Calculated properties

With anisotropic Eliashberg theory in r²SCAN, we obtain for AlB2-type ScB2 (space group P6/mmm) a Tc within anisotropic Migdal-Eliashberg theory at the r2SCAN level of 0.2 K.
Calculations on C₃PtSr (space group P6/mmm) with anisotropic Eliashberg theory in r²SCAN yield a Tc within anisotropic Migdal-Eliashberg theory at the r2SCAN level of 0.0 K.
Calculations on InLaPt (space group P6̄2m) with anisotropic Eliashberg theory in r²SCAN yield a Tc within anisotropic Migdal-Eliashberg theory at the r2SCAN level of 1.6 K.
Calculations on Zr3NiIr2Bi3 (space group Imm2) with anisotropic Eliashberg theory in r²SCAN yield a Tc within anisotropic Migdal-Eliashberg theory at the r2SCAN level of 0.2 K.